Task: estimate the DFT (r2SCAN) result for V2WPt5 (space group Pbam).
Answer: V–Pt nearest-neighbor distance 2.71 angstrom, shortest Pt–Pt distance 2.72 angstrom and W–Pt nearest-neighbor distance 2.72 angstrom